Computed values

| crystal | symmetry | theory | result |
|---|---|---|---|
| PuIr$_3$B$_2$ | P6/mmm | r2SCAN | mean Bader basin volume (Pu) 18.0 Å³; mean Bader basin volume (Ir) 16.6 Å³; mean Bader basin volume (B) 6.5 Å³ |
| CaMg$_{30}$CoO$_{32}$ | P4/mmm | r2SCAN+U | mean Bader basin volume (Ca) 9.8 Å³; mean Bader basin volume (Mg) 4.5 Å³; mean Bader basin volume (Co) 8.9 Å³; mean Bader basin volume (O) 14.1 Å³ |
| Sc$_2$AlB$_2$ | Cmmm | r2SCAN | mean Bader basin volume (Sc) 10.5 Å³; mean Bader basin volume (Al) 19.4 Å³; mean Bader basin volume (B) 13.5 Å³ |
| Sc4Ta2Sn3C3 | C2/c | r2SCAN | mean Bader basin volume (Sc) 10.6 Å³; mean Bader basin volume (Ta) 15.2 Å³; mean Bader basin volume (Sn) 28.8 Å³; mean Bader basin volume (C) 15.1 Å³ |